Simulation summary

optB88-vdW//rev-vdW-DF2 gives the reaction Mo((CH3)3CN)2(CH3NCH2)(N(CH3)2)* → Mo((CH3)3CN)2(N(CH3)2)* + CH3NCH2* on Mo(111) (remark: this method puts whole depositions too far uphill) an energy of reaction with all species adsorbed separately of -1.33 eV.
RPBE//rev-vdW-DF2 gives SiH3SiH2SiH2(a) → SiH3SiH2(a) + SiH2(a), NiSi(111), Ni/Si termination (remark: not checked against measurements) an energy of reaction with all species adsorbed separately of -0.67 eV.
optB88-vdW//rev-vdW-DF2 gives BN* + * → B* + N* on Ru(0001), with * a surface site (remark: not checked against measurements) an energy of reaction with all species adsorbed separately of -0.34 eV.
rev-vdW-DF2//r2SCAN+rVV10 gives the reaction N-H* + RuCp2 → N-Ru(C5H5)* + CpH (RuCp2 = bis(cyclopentadienyl)ruthenium) on β-Si3N4(0001) with 6.0 OH and 6.0 NH per nm² (1.50 nm² cell) (remark: not checked against measurements; a structure isn't fully relaxed; the slab has a lower form) an energy of the adsorbed products relative to the separated reactants of 1.91 eV, a ΔE, separated reactants → separated products of 2.21 eV and an energy cost of desorbing the volatile by-product of 0.30 eV.
HSE06-D3(BJ)//r2SCAN+rVV10 with a CCSD(T) cluster correction predicts that the reaction Si2H5* + H* → SiH2* + SiH4(g) (elimination from an adsorbed fragment; the group's SiH3 leaves with the other site's H, and its Si atom bonds to that site) at two bonded surface atoms (Si-Si2H5 and Si-H) on Si(110) with all other surface sites terminated by H (1.25 nm² cell) (remark: not checked against measurements) has an energy of reaction including desorption of the gaseous product of 1.76 eV, a reaction energy (to the adsorbed products, before desorption) of 1.56 eV and an energy change on desorption of the product molecule (adsorbed → gas) of 0.20 eV.
optB88-vdW//rev-vdW-DF2 predicts that the reaction TiCl3* → TiCl2* + Cl* on Si-terminated C49-TiSi2(021) (axes a < c < b) (remark: this method puts whole depositions too far uphill; the surface itself rearranges) has an energy of reaction with all species adsorbed separately of -0.02 eV.
HSE06-D3(BJ)//r2SCAN+rVV10 gives the reaction O-H* + (O)2AlEt* → (O)3Al* + C2H6 (later ligand exchange; following O-H* + AlEt3 → O-AlEt2* + C2H6 and then O-H* + O-AlEt2* → (O)2AlEt* + C2H6; the grafted Al is bonded to one Al, two O and one OH of the surface) on hydroxyl-terminated α-Al2O3(0001), 15.3 bridging OH per nm² (1.37 nm² cell) (remark: not checked against measurements) an overall reaction energy, products separated of 1.82 eV and a reaction energy to the separated products at the best site found of 1.37 eV.
optB88-vdW//rev-vdW-DF2 gives CHCOH* dissociation into COH* and CH* on Ni(111) (remark: not checked against measurements) an energy of reaction with all species adsorbed separately of -0.04 eV.
ωB97M-V//r2SCAN+rVV10 predicts that the reaction HfCp(OMe)3 → Hf(C5H5)(OMe)2* + OMe* (HfCp(OMe)3 = (cyclopentadienyl)trimethoxohafnium) on a-HfO2 (6.7 OH/nm²) (1.19 nm² cell) (remark: not checked against measurements; one patch of a glass that a learned potential made) has an energy of the adsorbed products relative to the separated reactants of -2.49 eV.
optB88-vdW//rev-vdW-DF2 predicts that the reaction AlH3(N(CH3)3)* → AlH3* + N(CH3)3* on Rh(111) (remark: this method puts whole depositions too far uphill) has an energy of reaction with all species adsorbed separately of 0.28 eV.
ωB97M-V//r2SCAN+rVV10 gives the reaction N-H* + AlMe2(OiPr) → N-AlMe(OiPr)* + CH4 (first ligand exchange) on AlN(10-10), with one NH2 on each top Al and one H on each top N (0.93 nm² cell) (remark: not checked against measurements; other bonds change too) an energy of reaction between isolated reactants and isolated products of -2.45 eV, an E(adsorbed products) − E(separated reactants), before desorption of -2.69 eV and an energy needed to release the adsorbed product into the gas phase of 0.23 eV.
optB88-vdW//rev-vdW-DF2 gives the surface dissociation step TiNI3* + * → TiNI2* + I* on N/Ti-terminated TiN(100) (remark: this method puts whole depositions too far uphill) an energy of reaction with all species adsorbed separately of 0.08 eV.